First-principles data

HfZrAg (I4mm) by HSE06 (remark: doubtful: it includes the strain energy of another functional's geometry) → energy of formation -0.1 eV/atom
Cu₄Zn₄Al (I4/mmm) by LDA (remark: doubtful: it includes the strain energy of another functional's geometry) → energy of formation -0.1 eV/atom
LiAg₃Cl₄ (I-42m) by PBEsol → energy of formation -0.8 eV/atom
Ti₆Sn₂Pt (P-62m) by PET-OMat-S (machine-learned potential) → energy of formation -0.4 eV/atom
AgCdHgBSe₄ (I-4) by r²SCAN → energy of formation -0.3 eV/atom
LaSbO₄ (lanthanum orthoantimonate) (C2/c) by r2SCAN+D4 → energy of formation -2.6 eV/atom
Na₂CdSiSeS₃ (Cm) by HSE06 → energy of formation -0.9 eV/atom
MgTl₂SiTe₃Se (Cm) by HSE06 → energy of formation -0.5 eV/atom
SrMgZnGa₂ (I-4m2) by r2SCAN+D3(BJ)-ATM → energy of formation -0.4 eV/atom
MgOsO₄ (P2/c) by SOGGA (remark: doubtful: it includes the strain energy of another functional's geometry) → energy of formation -1.5 eV/atom
Y₄Cu₃AgSe₈ (P3m1) by r²SCAN → energy of formation -1.4 eV/atom
SrO3 (Aea2) by PBEsol → energy of formation -1.5 eV/atom
NaLiTe (P4/nmm) by PBEsol → energy of formation -1.0 eV/atom
K₂ScSbTe₄ (P2/m) by HSE06 → energy of formation -1.0 eV/atom
HfGeO₄ (hafnium germanate) (P4/nbm) by PBEsol → energy of formation -2.6 eV/atom
SnPt₂S₂Se₄ (C2/m) by rVV10 → energy of formation -0.4 eV/atom
Nb2Mn3Al (P63/mmc) by PBEsol → energy of formation -0.2 eV/atom
Hf₂S₃ (R-3) by r²SCAN → energy of formation -1.7 eV/atom
BiIn3Sb2Te9 (Cm) by PET-OMat-S (machine-learned potential) (remark: doubtful: it includes the strain energy of another functional's geometry) → energy of formation -0.2 eV/atom
TiTa₅Ge₃ (R3) by HSE06 → energy of formation 0.0 eV/atom
Ni₇PtAl₄ (Pm) by TM (remark: doubtful: it includes the strain energy of another functional's geometry) → energy of formation -0.5 eV/atom
CsTl₂NbTe₂Se₂ (Fmm2) by HSE06 → energy of formation -0.8 eV/atom
WMoVSe₆ (Cm) by rVV10 → energy of formation -0.6 eV/atom
HfTe₄ (P4/mcc) by optB88-vdW → energy of formation -0.5 eV/atom